First-principles data

Compound & System & Theory & Remark & Result \\
\hline
clean TiN(100) surface & reaction MoCl5 → MoCl4* + Cl* at a full inhibitor layer of p-toluidine (bound by toluidine → C7H8N* + ½ H2; 5.6 per nm²), less one molecule per cell,, 1.78 nm² surface unit cell & r2SCAN+rVV10 & not checked against measurements; from a constrained structure, not a true saddle; the top may be a constrained point on the way into the layer & apparent activation energy relative to the separated reactants 0.83 eV; transition-state destabilization by the inhibitor (positive if raised), inhibited minus uninhibited surface at their respective best sites 6.46 eV \\
a-SiO2 with a surface OH coverage of 4.1 per nm² & reaction [C7H5O2]* + Ru(tmm)(CO)3 → [C7H5O2]Ru(tmm)(CO)2* + CO (Ru(tmm)(CO)3 = tricarbonyl(trimethylenemethane)ruthenium) at a full inhibitor layer of benzoic acid (bound by PhCOOH + OH* → C7H5O2* + H2O; 3.4 per nm²), less one molecule per cell,, 1.45 nm² periodic slab, gas held at 10 Pa & transition-state theory on HSE06-D3(BJ)//r2SCAN+rVV10 & not checked against measurements; one patch of a glass that a learned potential made; the slab has a lower form; with estimated vibrations & Ea for desorption of the gaseous product (Arrhenius, 250 °C) 0.12 eV; decadic logarithm of the rate constant for release of the gaseous product from the surface in s⁻¹ at 250 °C 11.8 \\
amorphous HfO2 with 6.7 OH per nm² & full inhibitor layer of dichlorodimethylsilane (bound by SiMe2Cl2 + H* → SiC2H6Cl* + HCl), 1.19 nm² cell, 3.3 molecules per nm² & HSE06-D3(BJ)//r2SCAN+rVV10 & r2SCAN+rVV10 missed its lab check on layers' densities and losses; one patch of a glass that a learned potential made & mean reaction energy, ΔE_rxn, per molecule -0.48 eV \\
bare W(110) & (tert-butylimido)tris(dimethylamido)tantalum adsorbed on a full inhibitor layer of butanethiol (bound by BuSH → C4H9S* + ½ H2; 6.1 per nm²), less one molecule per cell,, 1.48 nm² cell, gas at 10 Pa & transition-state theory on rev-vdW-DF2//r2SCAN+rVV10 & not checked against measurements; the reference layer relaxed to a lower form; with estimated vibrations & log10 of the fractional coverage of physisorbed or chemisorbed intact molecules in equilibrium with the gas at 250 °C, not counting reactions -10.8 \\